First-principles data

PET-OMAD-S (machine-learned potential) gives the (010) surface of ordered RuP0.5Sb0.5 in Pmn2_1 (thickness t = 19.4 Å) a surface energy of 1.35 J/m2. GGA-PBEsol predicts that the (11-20) surface of ordered In0.5Al0.5As in P3m1 (thickness t = 10.4 Å) has a surface energy of 0.55 J/m2. GGA-PBEsol gives the (100) surface of ordered MnSi0.5Ge0.5 in P2_1 (thickness t = 13.7 Å) a surface energy of 1.90 J/m2. GGA-PBEsol predicts that the (10-10) surface of AuCu3Sn4 in P-3m1 (10.8 Å film) has a surface energy of 0.89 J/m2. GGA-PBE predicts that the (110) surface of α-Fe (thickness t = 16.0 Å) has a surface energy of 2.45 J/m2. In experiments on Fe (Im-3m), the mean surface energy is 1.95 J/m² (in ultra high vacuum or helium). SCAN predicts that the (001) surface of B1 RbBr (thickness t = 10.2 Å) (remark: doubtful: it includes the strain energy of another functional's geometry) has a surface energy of 0.12 J/m2. SevenNet-0 (machine-learned potential) gives the (10-10) surface of hafnium nitride (HfN) in P6_3/mmc (thickness t = 5.4 Å) a surface energy of 1.85 J/m2. PET-MAD-S 1.6 (machine-learned potential) gives the (110) surface of NbRu2Al in P4/mmm (8.8 Å film) a surface energy of 2.55 J/m2. PET-MAD-S 1.6 (machine-learned potential) predicts that the (100) surface of lead tin selenide (Pb4SnSe5) in I4/mmm (thickness t = 4.4 Å) has a surface energy of 0.21 J/m2. GGA-PBEsol gives the (010) surface of ordered HgS0.5Se0.5 in Cm (thickness t = 6.4 Å) a surface energy of 0.19 J/m2. PET-MAD-S 1.6 (machine-learned potential) gives the (11-20) surface of In2AlAsSb2 in P3m1 (thickness t = 8.8 Å) a surface energy of 0.44 J/m2. GGA-PBE predicts that the (010) surface of ordered Hf0.5Zr0.5N in C2/m (thickness t = 8.1 Å) has a surface energy of 2.68 J/m2. r²SCAN gives the (11-20) surface of CaCN2 in R-3m (thickness t = 3.7 Å) a surface energy of 0.63 J/m2. GGA-PBEsol predicts that the (010) surface of MnFeCo2 intermetallic in Immm (thickness t = 6.1 Å) (remark: doubtful: it includes the strain energy of another functional's geometry) has a surface energy of 2.88 J/m2. SevenNet-0 (machine-learned potential) predicts that the (001) surface of BiAsO4 in I41/a (5.9 Å film) has a surface energy of 0.43 J/m2. PW91 gives the (100) surface of MoNi3 in Pmmn (8.3 Å film) (remark: doubtful: it includes the strain energy of another functional's geometry) a surface energy of 2.17 J/m2. LAK predicts that the (100) surface of HfO2 in P42/nmc (7.1 Å film) (remark: doubtful: it includes the strain energy of another functional's geometry) has a surface energy of 1.29 J/m2. r²SCAN+D4 predicts that the (10-10) surface of wurtzite MgTe in P6_3mc (thickness t = 11.9 Å) has a surface energy of 0.41 J/m2. GGA-PBE gives the (10-10) surface of wurtzite InAs (thickness t = 14.9 Å) (remark: doubtful: it includes the strain energy of another functional's geometry) a surface energy of 0.38 J/m2. In the lab, InAs (F-43m) shows a surface energy of 0.43 J/m² (single crystal, (110) face, indentation). PET-OMat-S (machine-learned potential) gives the (11-20) surface of magnesium cadmium zinc sulfide (MgCdZn3S5) in R3m (thickness t = 3.8 Å) a surface energy of 0.31 J/m2. GGA-PBEsol gives the (111) surface of Nb (thickness t = 3.8 Å) a surface energy of 2.72 J/m2. In the lab, Nb (Im-3m) shows a mean surface energy of 2.1 J/m² (high temperature, printed temperature unit doubtful). PET-OMat-S (machine-learned potential) predicts that the (001) surface of ordered Zr0.5Ti0.5O2 in P2_1 (thickness t = 5.1 Å) has a surface energy of 2.09 J/m2. GGA-PBE gives the (11-20) surface of PdZn intermetallic in R-3m (thickness t = 4.2 Å) (remark: doubtful: it includes the strain energy of another functional's geometry) a surface energy of 1.16 J/m2. MACE-MPA-0 (machine-learned potential) gives the (10-10) surface of CoFe intermetallic in R-3m (thickness t = 5.7 Å) a surface energy of 2.33 J/m2.